Calculated properties

Formula; Case; Method; Remark; Result
α-cristobalite SiO2(101) with 4.9 single silanols per nm²; "etch step (*NH)(*O)2SiF + HF(g) + NH3(g) → (*NH)(*O)SiF2 + *OH + NH3(g) (HF breaking the Si-O back bond, with NH3 as the proton's relay; NH in place of one of the site's O neighbours), 1.63 nm² cell"; HSE06-D3(BJ)//r2SCAN+rVV10; -; "calculated thin-slab energy gap before the reaction step, taking surface states into account 6.91 eV; highest occupied level of the slab relative to the vacuum level before reaction -8.25 eV; vacuum-aligned LUMO level of the starting slab -1.34 eV; calculated post-step slab gap (thin slab, incl. surface states, free of gaseous products) 6.78 eV; top of the slab's occupied states relative to vacuum at the end of the step, with any evolved gas removed -8.18 eV; E_LUMO − E_vac of the slab (after the step, any gaseous product desorbed) -1.41 eV"
β-Si3N4(0001) with 6.0 F and 6.0 NH per nm²; etch step (*N)2(*NH)SiF + HF(g) → (*N)2SiF2···*NH2 (HF adding across the Si-N back bond (to *NH)), 1.50 nm² cell; HSE06-D3(BJ)//r2SCAN+rVV10; one edge is a state of the slab's back; "calculated thin-slab energy gap before the reaction step, taking surface states into account 5.01 eV; highest occupied level of the slab relative to the vacuum level before reaction -6.91 eV; vacuum-aligned LUMO level of the starting slab -1.90 eV; calculated thin-slab band gap including surface states at the transition state 4.98 eV; calculated energy gap Eg of the thin slab with its surface states after reaction, before product desorption 5.01 eV"
clean Si(111)-2×2 with adatoms; "reaction SiHCl3(g) → SiCl3* + H* (dissociative adsorption; SiCl3 goes to the Si rest atom and H to the Si adatom) at an adatom and the nearest rest atom (bare Si and bare Si), 1.54 nm² cell"; HSE06-D3(BJ)//r2SCAN+rVV10; its k-points omit Γ, so the gap may be too wide; "calculated E_LUMO − E_HOMO of the thin slab before the step (surface states counted) 1.11 eV; highest occupied level of the slab relative to the vacuum level before the reaction -5.26 eV; E_LUMO − E_vac of the slab before reaction -4.16 eV; calculated band gap of the thin slab at the transition state (surface states included) 1.08 eV; calculated band gap Eg of the thin slab with its surface states in the product-adsorbed configuration 1.02 eV"